With DFT-PBE, we obtain for InGaPAs (R3m) (+0.5% biaxial strain in the (0001) plane) a volume of 25.3 Å^3/atom.
With DFT-PBEsol, we obtain for LaSbSc<sub>2</sub>O<sub>6</sub> (R32) a calculated smallest direct gap of 1.112 eV.